DFT results

| crystal | space group | functional | remark | formation energy [eV/atom] |
|---|---|---|---|---|
| TiNb3SSe7 | Pm, #6 | rev-vdW-DF2 | - | -0.94 |
| thortveitite-type dimanganese diphosphate | C2/m, #12 | r²SCAN | - | -2.40 |
| PdAg3 | P6_3/mmc, #194 | SCAN | doubtful: it includes the strain energy of another functional's geometry | -0.05 |
| NiRhPdGa | F-43m, #216 | PET-OMat-S (machine-learned potential) | - | -0.35 |